Computed values

formula, symmetry, system, method, remark, result
Cu₂SbCl, P3m1, -, LDA, -, density of states within about 0.4 eV of the Fermi level 0.345 states/eV per atom
SbB₅N₆, R32, -, PBE+D3(BJ), doubtful, density of states within about 0.4 eV of the Fermi level 0.361 states/eV per atom
TiZr₂MoB₈, Pmmm, -, PBEsol, -, density of states within about 0.4 eV of the Fermi level 0.252 states/eV per atom
ZrTi3V2N6, Pmm2, -, LDA, -, density of states within about 0.4 eV of the Fermi level 0.560 states/eV per atom
MnFe₂Pd₂Ni₇, Pmm2, -1.6% [010] uniaxial strain, TPSS, -, density of states within about 0.4 eV of the Fermi level 0.709 states/eV per atom; spin polarisation near the Fermi level -46.44 %; largest spin moment on one atom 3.617 μB
In2GaPSb2, C2/m, -, PBE, -, density of states within about 0.4 eV of the Fermi level 0.350 states/eV per atom
ReMoS₄, Pmma, at a pressure of 2 GPa, PBE+D3(BJ), -, density of states within about 0.4 eV of the Fermi level 0.404 states/eV per atom
NbWS3Se, C2/m, -1.5% biaxial strain in the (100) plane, PBE+D3(BJ), doubtful, density of states within about 0.4 eV of the Fermi level 0.471 states/eV per atom
WMo₂VSe₈, P-6m2, -, PBE, -, density of states within about 0.4 eV of the Fermi level 0.155 states/eV per atom; spin polarisation near the Fermi level -24.94 %; largest spin moment on one atom 1.120 μB
La2Ba2CuO6, I4/mmm, -, r2SCAN, doubtful, density of states within about 0.4 eV of the Fermi level 0.091 states/eV per atom
Ta₃Ir₂Co₆Al, Cm, at a pressure of 3 GPa, PBE, -, density of states within about 0.4 eV of the Fermi level 1.098 states/eV per atom
TaNbAl₆, C2/m, "uniaxially strained by +2.4% along [001], zero transverse strain", PBEsol, -, "density of states within about 0.4 eV of the Fermi level 0.179 states/eV per atom; energy relative to the unstrained cell 7.356 meV/atom; uniaxial stress, positive in tension 6.236 GPa"
Zr₃Al₃C₅, P6₃/mmc, constrained to the Ti₃Al₃C₅ lattice, r2SCAN, -, density of states within about 0.4 eV of the Fermi level 0.077 states/eV per atom
CoPt₅GeSi₅, Pm, -, PBEsol, -, density of states within about 0.4 eV of the Fermi level 0.175 states/eV per atom
Ge2SbGaTe5, P3m1, -, r2SCAN+rVV10, -, density of states within about 0.4 eV of the Fermi level 0.342 states/eV per atom
ScNbC₂, Pmma, constrained to the ScNbB₂ lattice, r2SCAN, -, density of states within about 0.4 eV of the Fermi level 0.135 states/eV per atom